{"compound": "CCHCHCO(ads) → CHCHC(ads) + CO(ads) on Ru(0001)", "method": "RPBE//rev-vdW-DF2", "remark": "not checked against measurements", "reaction energy E_rxn, non-interacting separate adsorbates [eV]": -0.56}
{"compound": "the reaction NH3* + F* → NH2* + HF* on Ir(111)", "method": "optB88-vdW//rev-vdW-DF2", "remark": "not checked against measurements", "reaction energy E_rxn, non-interacting separate adsorbates [eV]": 0.44}